First-principles data

a-InGaZnO₄ (low density, 5.53 g/cc), O atom (bonded to 1 In, 1 Ga and 1 Zn; 3.64 Å from the defect) at an O vacancy (charge 0; the missing O was bonded to 3 In; nearest metals In at 1.8 Å, In at 2.3 Å, In at 2.3 Å, Ga at 3.6 Å and Zn at 3.6 Å); HSE06 on r2SCAN geometries (remark: such values missed their lab check; a learned potential made the glass); ¹⁷O C_Q: -4.49 MHz